Task: estimate the DFT (r2SCAN) result for Fe3Ir8 intermetallic (C2/m) (remark: doubtful).
Answer: mean atomic volume 14 Å³/atom

Q: What does MS2 give for Co4Ga3Sn intermetallic (P4/mmm) (under uniaxial strain of -0.75% in the [100] direction)?
A: The DOS within ~0.2 eV of EF is 0.439 states/eV per atom.

Q: What does r2SCAN+D3(BJ) give for TiOCl (Pmmn) (-0.75% uniaxial strain along [010])?
A: The longest Ti bond length in the first coordination shell is 2.077 Å.

Task: estimate the vdW-DF result for the silver zinc sulfide Ag2ZnS2 (P2_1/c).
Answer: calculated band gap 0.4 eV

Q: What does MACE-MPA-0 (machine-learned potential) give for ordered In0.8Ga0.2P (R-3m)?
A: The bulk elastic modulus is 83 GPa.

Task: estimate the DFT (r2SCAN) result for RaSrCaFeO6 (F-43m).
Answer: lattice parameter a 8.202 Å, density 6.086 g/cm³ and average nearest-neighbour interatomic distance 2.096 Å

Q: What does HSE06+D3 give for P2O5 (P6_3/mmc)?
A: The calculated band gap is 3.1 eV.
When P2O5 (amorphous) is measured, the optical gap is 8.6 eV (UV absorption edge).

Q: What does BEEF-vdW give for C9H7Sb3 (P-1) (remark: doubtful: it includes the strain energy of another functional's geometry)?
A: The E_form is 0.4 eV atom⁻¹.

Task: estimate the mBJ result for ordered Hg0.75Zn0.25S0.75Te0.25 (Pm).
Answer: calculated minimum direct band gap 0.762 eV

Q: What does r2SCAN+D3(BJ) give for C6H4N2O (P21/c) (at 0.5 GPa) (remark: doubtful: the result may have an error that comes from the set-up or the analysis)?
A: The electron effective mass m* is 8.44 mₑ.

Q: What does DFT (r2SCAN) give for the titanium oxide Ti4O5 (I4/m) (under uniaxial strain of +2% in the [001] direction)?
A: The lattice parameter a is 6.571 Å, the c-axis lattice parameter is 4.226 Å, the density is 4.941 g/cm³, the average nearest-neighbour interatomic distance is 2.030 Å, the minimum distance from O to its nearest neighbors is 2.000 Å and the longest O bond length in the first coordination shell is 2.125 Å.
Experiment gives unstrained Ti4O5 (tetragonal, I4/m) a = 6.632, c = 4.156 Å (phase stable below 720 C, X-ray diffraction).

Q: What does rVV10 give for C4F4S3 (P-1)?
A: The bulk elastic modulus is 12 GPa.

Task: estimate the MACE-MPA-0 (machine-learned potential) result for MoRhCoCu intermetallic (F-43m) (remark: not the ground state).
Answer: E_form 0.1 eV atom⁻¹

Q: What does hybrid DFT (HSE06) give for ordered ScAs0.5Sb0.5 (R-3m) (remark: doubtful: it includes the strain energy of another functional's geometry)?
A: The relative energy vs. the P63/mmc polymorph is 12.44 meV per atom.

Task: estimate the LAK result for TiRu2Si (Fm-3m) (+1% uniaxial strain along [110]).
Answer: E_strain 1.499 meV per atom and σ_uniaxial (tensile > 0) 3.530 GPa

Q: What does HSE12s give for the manganese aluminum oxide Mn6Al2O (P-3m1)?
A: The largest local magnetic moment (spin contribution) is 4.140 μB.

Q: What does PBEsol+DMFT give for Rb3NbSe3Te (Cm) (ordered Cm structure with 53% unlike-atom pairs)?
A: The highest long-lived on-site d-electron moment in the paramagnetic (PM) phase is 0.000 μB and the instantaneous d-shell moment (maximum over sites) is 1.672 μB.

Q: What does hybrid DFT (HSE06) give for Te2SeSO8 (Cm)?
A: The minimum distance from O to its nearest neighbors is 1.506 Å and the longest O bond length in the first coordination shell is 2.049 Å.

Q: What does rev-vdW-DF2 give for Sc3Pd2Al4 (P-6) (on the lattice of Sc3Pd2In4)?
A: The DOS within ~0.2 eV of EF is 0.433 states/eV per atom.

Q: What does optB86b-vdW give for LiZrNiIn (P4222) (remark: doubtful: it includes the strain energy of another functional's geometry)?
A: The E_form is -0.2 eV atom⁻¹.

Task: estimate the DFT (r2SCAN) result for UAuCu4 intermetallic (F-43m).
Answer: net magnetization 0.4 μ_B/atom

Q: What does evGW0@r2SCAN give for Ga2SSeTe (Cm)?
A: The calculated minimum direct band gap is 2.055 eV.

Task: estimate the hybrid DFT (HSE06) result for WNb10 intermetallic (C2/m).
Answer: E_form 0.0 eV atom⁻¹

Task: estimate the GFN1-xTB (tight binding) result for TaPd7 intermetallic (Fm-3m) (remark: without LO-TO splitting).
Answer: highest Γ-point phonon frequency 215 cm-1